DFT results

CoNiCu₂ (110) [Pmmm, #47], film thickness 6.1 Å
functional: DFT (PBEsol)
nearest-neighbor distance averaged over all atoms: 2.401 angstrom
z_max − z_min of the slab's atomic positions: 4.117 angstrom
minimum atomic pair distance r_min: 2.331 angstrom

Fe₂CoAl (110) [P4/mmm, #123], film thickness 5.7 Å
functional: DFT (PBEsol)
nearest-neighbor distance averaged over all atoms: 2.395 angstrom
z_max − z_min of the slab's atomic positions: 4.179 angstrom
minimum atomic pair distance r_min: 2.353 angstrom

Ba₂PdO₃, slab cut parallel to the (100) plane, thickness of about 10 Å, with substitution of the outermost Ba by Pb
functional: DFT (PBE)
nearest-neighbor distance averaged over all atoms: 2.198 angstrom
vertical distance between the top and bottom atoms: 7.732 angstrom
distance from a substituted site to the nearest host atom in the film: 2.164 angstrom

fluorite-type AuGa₂ (110), film thickness 11.0 Å
functional: DFT (PBE)
nearest-neighbor distance averaged over all atoms: 2.680 angstrom
z_max − z_min of the slab's atomic positions: 9.087 angstrom
minimum atomic pair distance r_min: 2.649 angstrom

ordered PbSnSe₁.₅S₀.₅, atomically thin sheet
functional: DFT (PBEsol)
nearest-neighbor distance averaged over all atoms: 2.690 angstrom
vertical distance between the top and bottom atoms: 2.819 angstrom
lattice parameter a: 6.014 angstrom
average nearest-neighbor distance for sulfur atoms: 2.636 angstrom
average nearest-neighbor distance for selenium atoms: 2.708 angstrom

tetragonal tin difluoride (001), film thickness 10.3 Å
functional: DFT (PBEsol)
nearest-neighbor distance averaged over all atoms: 2.089 angstrom
z_max − z_min of the slab's atomic positions: 8.089 angstrom
minimum atomic pair distance r_min: 2.061 angstrom

O3-type sodium cobalt oxide (11-20), film thickness 5.9 Å
functional: DFT (PBE)
nearest-neighbor distance averaged over all atoms: 1.986 angstrom
z_max − z_min of the slab's atomic positions: 5.021 angstrom
minimum atomic pair distance r_min: 1.844 angstrom

Ca₂Pd₂Ge (100) [Fdd2, #43], film thickness 9.9 Å
functional: DFT (PBEsol)
nearest-neighbor distance averaged over all atoms: 2.652 angstrom
z_max − z_min of the slab's atomic positions: 8.966 angstrom
minimum atomic pair distance r_min: 2.430 angstrom